Calculated properties

[transition-state theory on rev-vdW-DF2//r2SCAN+rVV10] clean Ru(0001) surface, bis(ethylcyclopentadienyl)ruthenium adsorbed on a full inhibitor layer of hexafluoroacetylacetone (enol) (bound by Hhfac → C5HO2F6* + ½ H2; 2.5 per nm²), surface cell area 1.57 nm² (remark: not checked against measurements; with estimated vibrations): log10 of the rate constant of molecular desorption in s⁻¹ (150 °C) = 12.2
[r2SCAN-D4//ωB97X-D3(BJ)] gaseous VO(NH2), name: amidooxovanadium (remark: the singlet is spin-contaminated, so the true gap is probably about twice this): electronic energy of the singlet relative to the triplet = 0.24 eV
[DFT-r2SCAN] the fcc Cu(111) / 3 O atoms per nm² / fcc Cu(111) junction, listed from the bottom up, close-packed rows parallel, the two leads twinned (remark: an idealized interface): net Bader charge per area of the O = -3.3 e/nm²
[DFT (LDA)] polar orthorhombic (Pca21) ZrO2 with Y on 6.25% of the cation sites, Sc on 6.25% of the cation sites and compensating vacancies on 3.12% of the O sites, stress-free, one quasi-random Zr28Y2Sc2O62 cell, single domain, axis 1 the long one and 3 along the polarization as counted from fluorite (remark: not checked against measurements; a more distorted form of the stress-free polar phase is lower): elastic constant C44 = 66 GPa, elastic constant C55 = 64 GPa, elastic constant C66 = 95 GPa
[DFT-r2SCAN] InGaZnO4 [P2/m], interstitial O next to interstitial O, with its cations ordered, in its lowest form at each charge (remark: the pair may not be bound; one charge would lose its carrier to a band; not checked against measurements): transition level above valence band (+2/0) = -0.25 eV, pressure coefficient of the transition level's height above the valence band (+2/0) = -22 meV/GPa, pressure coefficient of the transition level's depth below the conduction band (+2/0) = 42 meV/GPa
[ωB97M-V without VV10//ωB97X-D3(BJ)] gaseous WI3, name: tungsten triiodide (remark: not checked against measurements): mean static electronic polarizability = 22.4 Å³
[HSE06-D3//r2SCAN+rVV10] SiCl4 on dried a-SiO2, free OH density 1.4 × 10¹⁴ cm⁻², with strained, exposed Si, non-dissociative adsorption, θ = 0.69 nm⁻² (remark: the same calculation in r2SCAN+rVV10 missed its lab check; one small patch, and a learned potential made the glass; the surface is metastable, as it has a lower form; at best metastable, as a reacted form is lower in r2SCAN+rVV10): adsorption energy (negative if bound) = -0.71 eV
[r2SCAN on HSE06 geometries] zircon-type hafnium silicate, B_Si, charge +1, spin 1, about C2v symmetry, nucleus: Hf with 8 O at 2.07 to 2.46 Å, 2.46 Å from the atom with the most spin (remark: a lower, rearranged state exists): net spin on the atom (in its Voronoi cell) = -0.015 electrons
[PBE0-D3(BJ) on r2SCAN+rVV10 geometries] fluorosilicate glass (SiOF) with 7% F (modelled as Si36F8O68), reaction Si-O + H2 → Si-H + H-O of one molecule with one Si-O bond, at one 1.62 Å bond picked as typical, with the attacked Si bonded to 4 O, and the leaving O to 2 Si at an angle of 128° to the bond (remark: not checked against measurements; the glass is a bond-switching model): energy of the molecule beside the bond before it reacts (relative to the free gas and the empty glass) = -0.15 eV
[PBE0-D3(BJ)] gas-phase reaction Cu(OEt) → Cu + OEt: Cu-O distance to the leaving ligand in the reactant = 1.771 Å, total Wiberg-Mayer bond order to the leaving ligand = 0.68, relaxed force constant of the bond that breaks = 284 N/m, Bader charge on the leaving ligand in the reactant = -0.56 e, electronic dissociation energy to unrelaxed fragments = 237 kJ/mol
[HSE06 on r2SCAN geometries] amorphous In-Zn-O with In:Zn = 5:1, O atom (bonded to 3 In at 2.06 to 2.18 Å) (the higher in coupling of 2 such), sample 2, generated by quenching, no defect introduced (remark: such values missed their lab check; a learned potential made the glass): quadrupole coupling C_Q of ¹⁷O = 5.17 MHz
[HSE06 ΔSCF on r2SCAN geometries] amorphous multicomponent oxide with In, Ga and Zn cations in a mole ratio of 5:1:6, Ga atom (neighbours O at 1.82, 1.83, 1.87 and 1.89 Å; nearest metal Zn at 2.93 Å), sample 1, generated by quenching, no defect introduced (remark: not checked against measurements; a learned potential made the glass): core-level Ga 2p binding-energy shift (relative to its element's mean in the defect-free film) = 0.15 eV
[ωB97M-V/SMD//B3LYP-D4] aqueous-phase hydrolysis of the Si-O linkage by water in the Si(OSiH3)(OH)2-OSiH3 cluster representing SiO2, +3 explicit H2O, pure H2O, associative (remark: this method missed its lab check): electronic energy of the third intermediate relative to the separated reactants (adduct) = 13.1 kJ/mol, electronic energy of the fourth transition state relative to the separated reactants (Si-O breaks) = 16.7 kJ/mol, electronic energy of the product complex relative to the separated reactants = -26.8 kJ/mol
[PBEsol + Boltzmann transport with a constant mean free path] LaRh3 [R-3m], r2SCAN structure (remark: the same calculation in r2SCAN missed its lab check): ordinary weak-field Hall coefficient at 295 K (negative if electron-like) (field along a) = 0.278 ×10⁻¹⁰ m³/C, ordinary weak-field Hall coefficient at 295 K (negative if electron-like) (field along c) = 0.857 ×10⁻¹⁰ m³/C, ordinary weak-field Hall coefficient at 295 K (negative if electron-like) (averaged over directions) = 0.471 ×10⁻¹⁰ m³/C
[HSE06 ΔSCF on r2SCAN geometries] amorphous multicomponent oxide with In, Ga and Zn cations in a mole ratio of 2:2:1, Ga atom (neighbours O at 1.88, 1.91, 1.97 and 2.00 Å; H at 1.75 Å; nearest metal Zn at 2.71 Å; 1.75 Å from the defect) at interstitial H (charge -1; as H on metal; nearest metals Ga at 1.8 Å, Zn at 1.9 Å, In at 2.0 Å, Ga at 3.3 Å and Zn at 3.7 Å) (remark: not checked against measurements; a learned potential made the glass; usually not the lowest form at this charge; without the cell's charged background, about 0.2 eV higher per unit of positive charge): core-level Ga 2p binding-energy shift (relative to its element's mean in the defect-free film) = 0.26 eV
[ωB97M-V//ωB97X-D3(BJ)] gaseous ZrCpF2, name: (cyclopentadienyl)difluorozirconium (remark: not checked against measurements): vertical ionization energy = 6.84 eV, adiabatic ionization energy = 6.76 eV, vertical electron affinity = 0.32 eV, adiabatic electron affinity = 0.43 eV, anion vertical detachment energy = 0.49 eV
[B2GP-PLYP-D3(BJ)//ωB97X-D3(BJ)] electron-impact cracking of MgF2 gas to MgF⁺ + F + 2e⁻ (remark: not checked against measurements): thermochemical threshold energy at 0 K = 13.82 eV
[binary-encounter-Bethe (BEB) theory on Hartree-Fock orbitals with an ωB97M-V threshold] gaseous SeEt2, name: diethylselenium (remark: not checked against measurements): electron-impact ionization rate coefficient (Maxwellian electrons, kT = 2 eV) = 7.3e-16 m³/s, electron-impact ionization rate coefficient (Maxwellian electrons, kT = 3 eV) = 4.5e-15 m³/s, electron-impact ionization rate coefficient (Maxwellian electrons, kT = 5 eV) = 2.5e-14 m³/s, electron-impact ionization rate coefficient (Maxwellian electrons, kT = 10 eV) = 1.2e-13 m³/s
[rev-vdW-DF2] transition state of carbon in-diffusion at the silicon-terminated CoSi2(111) surface, 2.0 C atoms per nm², between the lowest-energy surface and subsurface (depth ≤ 2.58 Å) sites: largest displacement of a host atom = 0.49 Å, strain energy of the host lattice = 0.99 eV
[DFT-r2SCAN] amorphous multicomponent oxide with In, Ga and Zn cations in a mole ratio of 3:1:2, Zn atom (neighbours O at 1.90, 1.99 and 2.09 Å; H at 1.65 Å; nearest metal Zn at 2.77 Å; 1.65 Å from the defect) at an O vacancy holding one H (charge +1; as H on metal; the missing O was bonded to 1 In, 1 Ga and 2 Zn; nearest metals Zn at 2.0 Å, Zn at 2.0 Å, In at 2.5 Å, Ga at 2.9 Å and Ga at 3.2 Å) (remark: such values missed their lab check; a learned potential made the glass): quadrupole coupling C_Q of ⁶⁷Zn = 19.6 MHz, field-gradient asymmetry η = 0.49
[LAK on r2SCAN geometries] amorphous multicomponent oxide with In, Ga and Zn cations in a mole ratio of 4:1:1, In atom (bonded to 6 O at 2.06 to 2.58 Å), sample 3, generated by quenching, no defect introduced (remark: such values missed their lab check, which had only other elements; a learned potential made the glass): quadrupole coupling C_Q of ¹¹⁵In = 244 MHz
[DFT-r2SCAN] nickel monosilicide [Pnma], Cu_Si (remark: not checked against measurements): solution energy (against bulk Cu and bulk Si) = 1.01 eV
[RPBE on rescaled r2SCAN geometries] ruthenium monosilicide [Pm-3m], self-supporting film (orientation (111), thickness 0.42 nm), 5 atomic layers thick, Si-terminated top and bottom, current in the [1-21] direction at 300 K (remark: not checked against measurements): ballistic conductance per width = 4.81 G₀/nm, ballistic conductance per cross-sectional area = 0.876 ×10¹⁵ S/m², ratio to the bulk's ballistic conductance per area = 1.97, ratio to the bulk's conductivity (at the same constant relaxation time) = 1.21
[vdW-DF2] SiH2Cl2 on the bare titanium (0001) surface, coverage 0.84 per nm², reacted: split into SiH (on Ti), H (on Ti) and 2 × Cl (on Ti), 1 Si-H and 2 Si-Cl bonds opened: shortest bond from adsorbate Si to surface Ti = 2.54 Å